First-principles data

## Ru(C2H5)(a) → Ru(C2H4)(a) + H(a) on the Ru(0001) facet
harmonic transition-state theory on rev-vdW-DF2 results
remark: this method missed its lab check on barriers; the barrier may be too low, as DFT didn't follow the whole path
log10 k_fwd (s⁻¹) at 200 °C: 11.9
log10 k_fwd (s⁻¹) at 300 °C: 12.1
log10 k_fwd (s⁻¹) at 400 °C: 12.2
log₁₀(k_−1/s⁻¹), reverse step, per site with θ = 1 for each reacting adsorbate, T = 300 °C: 8.9

## wurtzite GaN (P63mc), vacancy of Ga, charge 0, spin 3/2, about C3v symmetry, nucleus: Ga with 4 N at 1.91 to 1.97 Å, 1.91 Å from the atom with the most spin, mean of 3 alike
DD-PBE0 on HSE06 geometries results
remark: the isotropic part lacks core polarization
⁶⁹Ga isotropic hyperfine coupling: -26.2 MHz
⁶⁹Ga anisotropic hyperfine parameter b (A∥ = a + 2b): 0.39 MHz

## an adlayer of PF3 on Ir(111), 1.03 nm² cell
harmonic free energies on optB88-vdW//rev-vdW-DF2 results
remark: rough, and ignores reactions
θeq at 200 °C and 10 Pa PF3: 3.9 per nm²
θeq at 300 °C and 10 Pa PF3: 3.9 per nm²
θeq at 400 °C and 10 Pa PF3: 3.9 per nm²

## amorphous HfO2 with 6.7 F/nm², top Hf atom (originally bonded to 5 F and 1 O) carrying 1 CO, 1.19 nm² cell
r2SCAN+rVV10 results
remark: a state may be metastable; one patch of a glass that a learned potential made; the surface is metastable, as it has a lower form
Bader net atomic charge (NAC) of Hf: 2.78 e
sum of the Bader charges of the ligands: 0.06 e
Δz of the Hf atom (positive outward): -0.82 Å
shortest surface bond of the Hf atom: 1.99 Å
number of surface atoms still bonded to the Hf atom: 7